Calculated properties

With DFT-r2SCAN, we obtain for Au8SeF6 (R-3) a lowest q = 0 optical phonon frequency ν_opt (minus sign if imaginary) of -70.11 cm^-1. Calculations on intermetallic InAu2Bi (Pm) (P = 2 GPa) with MACE-MPA-0 (machine-learned potential) (remark: doubtful: it relaxed to a cell whose proportions differ from the given one's by over 8%) yield a lowest q = 0 optical phonon frequency ν_opt (minus sign if imaginary) of 30.24 cm^-1. With rVV10, we obtain for Hf2SnSSe5 (Cm) (under uniaxial strain of +2% in the [010] direction) a lowest q = 0 optical phonon frequency ν_opt (minus sign if imaginary) of 37.44 cm^-1. Calculations on vanadium disulfide (R-3m) with rVV10 yield a lowest q = 0 optical phonon frequency ν_opt (minus sign if imaginary) of 183.0 cm^-1. Calculations on intermetallic IrPt4 (I4/m) with MACE-MPA-0 (machine-learned potential) yield a lowest q = 0 optical phonon frequency ν_opt (minus sign if imaginary) of 86.44 cm^-1. With DFT-r2SCAN, we obtain for monoclinic dicopper tin trisulfide (under uniaxial strain of -0.5% in the [001] direction) a lowest q = 0 optical phonon frequency ν_opt (minus sign if imaginary) of 56.47 cm^-1. Calculations on anti-CdI2-type dititanium oxide (P-3m1) (under uniaxial strain of -2% in the [1-100] direction) with SevenNet-l3i5 (machine-learned potential) yield a lowest q = 0 optical phonon frequency ν_opt (minus sign if imaginary) of 187.5 cm^-1. Calculations on AgIn2AsSe2 (I-4m2) with PET-OMat-S (machine-learned potential) yield a lowest q = 0 optical phonon frequency ν_opt (minus sign if imaginary) of 34.36 cm^-1, an average lattice thermal conductivity at 300 K of 2.136 W/m·K, a lattice contribution to the thermal conductivity normal to the c axis at 300 K of 2.485 W/m·K, a κ_L along the c axis at 300 K of 1.438 W/m·K and an isotopically pure lattice thermal conductivity κ_pure at 300 K, averaged over x, y and z of 2.143 W/m·K. With DFT-PBEsol, we obtain for niobium molybdenum silicide (NbMoSi4) (C2/m) (P = 6 GPa) a lowest q = 0 optical phonon frequency ν_opt (minus sign if imaginary) of 203.3 cm^-1. Calculations on rubidium sodium mercury fluoride (RbNaHgF6) (P312) with DFT-PBEsol (remark: doubtful: two programs disagree under PBEsol) yield a lowest q = 0 optical phonon frequency ν_opt (minus sign if imaginary) of 44.63 cm^-1. Calculations on intermetallic Ag3Pd (Pm-3m) with EAM (force field) yield a lowest q = 0 optical phonon frequency ν_opt (minus sign if imaginary) of 117.1 cm^-1. With PET-OMat-S (machine-learned potential), we obtain for WMoSi2C4 (P3m1) a lowest q = 0 optical phonon frequency ν_opt (minus sign if imaginary) of 60.04 cm^-1. With PET-OMAD-S (machine-learned potential), we obtain for Ta2TiMoSi4 (Pmm2) a lowest q = 0 optical phonon frequency ν_opt (minus sign if imaginary) of 96.37 cm^-1. With DFT-r2SCAN, we obtain for nickel germanide (P4/nmm) (biaxial ε_∥ = -1.5%, (110) plane) a lowest q = 0 optical phonon frequency ν_opt (minus sign if imaginary) of 119.3 cm^-1. Calculations on Ba4N2HBr (R-3m) (biaxial ε_∥ = +0.75%, (0001) plane) with DFT-r2SCAN yield a lowest q = 0 optical phonon frequency ν_opt (minus sign if imaginary) of 25.18 cm^-1, an average high-frequency dielectric constant of 5.402 and an isotropically averaged refractive index n(λ → ∞) of 2.324. With DFT-r2SCAN, we obtain for Cd4GeS5 (I4/mmm) (remark: doubtful: differences from other cells or methods may come from unequal k-meshes, smearings or other settings) a lowest q = 0 optical phonon frequency ν_opt (minus sign if imaginary) of -154.2 cm^-1. Calculations on FeSi-type PtAl (under uniaxial strain of +2.4% in the [111] direction) with MEAM (force field) yield a lowest q = 0 optical phonon frequency ν_opt (minus sign if imaginary) of 61.74 cm^-1. Calculations on indium gallium antimonide (In3GaSb4) (P-4m2) with DFT-r2SCAN yield a lowest q = 0 optical phonon frequency ν_opt (minus sign if imaginary) of 38.32 cm^-1, an average lattice thermal conductivity at 300 K of 11.97 W/m·K, a lattice contribution to the thermal conductivity normal to the c axis at 300 K of 12.54 W/m·K, a κ_L along the c axis at 300 K of 10.82 W/m·K and an isotopically pure lattice thermal conductivity κ_pure at 300 K, averaged over x, y and z of 12.05 W/m·K. Calculations on CaTlSeBr (R3m) with rVV10 yield a lowest q = 0 optical phonon frequency ν_opt (minus sign if imaginary) of 52.37 cm^-1. Calculations on intermetallic Nb3Co2Cu (P-3m1) (under uniaxial strain of +1% in the [11-20] direction) with MACE-MPA-0 (machine-learned potential) yield a lowest q = 0 optical phonon frequency ν_opt (minus sign if imaginary) of 74.63 cm^-1. With DFT (LDA), we obtain for silicon carbide (P3m1) (biaxial ε_∥ = +3%, (11-20) plane) a lowest q = 0 optical phonon frequency ν_opt (minus sign if imaginary) of 161.3 cm^-1. With r2SCAN+D3(BJ), we obtain for copper aluminum diselenide (P42/m) a lowest q = 0 optical phonon frequency ν_opt (minus sign if imaginary) of 39.27 cm^-1, an average lattice thermal conductivity at 300 K of 1.740 W/m·K, a lattice contribution to the thermal conductivity normal to the c axis at 300 K of 1.148 W/m·K, a κ_L along the c axis at 300 K of 2.924 W/m·K and an isotopically pure lattice thermal conductivity κ_pure at 300 K, averaged over x, y and z of 1.757 W/m·K. Calculations on magnesium zinc oxide (MgZnO2) (I41/amd) with DFT-HSE06 yield a lowest q = 0 optical phonon frequency ν_opt (minus sign if imaginary) of 166.1 cm^-1. With DFT-HSE06, we obtain for hexagonal zirconium monoxide (P-62m) ([1-100] axis strained by +1.6%, remaining dimensions unchanged) a lowest q = 0 optical phonon frequency ν_opt (minus sign if imaginary) of 192.8 cm^-1. Calculations on dhcp palladium (under uniaxial strain of -1.6% in the [11-20] direction) with GFN1-xTB (tight binding) yield a lowest q = 0 optical phonon frequency ν_opt (minus sign if imaginary) of 38.04 cm^-1. Calculations on RuCuZn (P4/nmm) with PET-MAD-S 1.6 (machine-learned potential) yield a lowest q = 0 optical phonon frequency ν_opt (minus sign if imaginary) of 96.74 cm^-1. Calculations on silver vanadium telluride (Ag3VTe4) (P-43m) with HISS yield a lowest q = 0 optical phonon frequency ν_opt (minus sign if imaginary) of 34.30 cm^-1. Calculations on fluorite-type PtIn2 (+4.5% [110]/[001] shear strain) with DFT-HSE06 yield a lowest q = 0 optical phonon frequency ν_opt (minus sign if imaginary) of 128.8 cm^-1. Calculations on nickel aluminum germanide (NiAlGe) (F-43m) (P = 8 GPa) with DFT (LDA) yield a lowest q = 0 optical phonon frequency ν_opt (minus sign if imaginary) of 235.2 cm^-1. With PET-OMat-S (machine-learned potential), we obtain for rubidium calcium tantalum oxide (RbCa2TaO5) (Immm) a lowest q = 0 optical phonon frequency ν_opt (minus sign if imaginary) of 88.60 cm^-1, an average lattice thermal conductivity at 300 K of 3.076 W/m·K and an isotopically pure lattice thermal conductivity κ_pure at 300 K, averaged over x, y and z of 3.084 W/m·K. With HISS, we obtain for ζ′-Au5Sn a lowest q = 0 optical phonon frequency ν_opt (minus sign if imaginary) of 40.00 cm^-1. Calculations on scandium nickel arsenide (Sc2NiAs) (Amm2) (biaxial ε_∥ = -3%, (001) plane) with PET-OMat-S (machine-learned potential) yield a lowest q = 0 optical phonon frequency ν_opt (minus sign if imaginary) of 127.7 cm^-1.